Simulation summary

Compound; Space group; Functional; Result
Ni3Mn2V(PO4)6; P1; r²SCAN+U; "Ni 3d orbital occupancy per atom 8.1; Ni 3d-band center vs. VBM (occupied states) -2.52 eV; Mn 3d orbital occupancy per atom 4.9; Mn 3d-band center vs. VBM (occupied states) -3.94 eV; V 3d orbital occupancy per atom 2.9; V 3d-band center vs. VBM (occupied states) -4.84 eV"
FeMo2O8(O2); P-1; r²SCAN+rVV10; "Fe 3d orbital occupancy per atom 5.7; Fe 3d-band center vs. VBM (occupied states) -3.88 eV; Mo 4d orbital occupancy per atom 3.3; Mo 4d-band center vs. VBM (occupied states) -4.22 eV; O 2p orbital occupancy per atom 4.5; O 2p-band center vs. VBM (occupied states) -2.95 eV"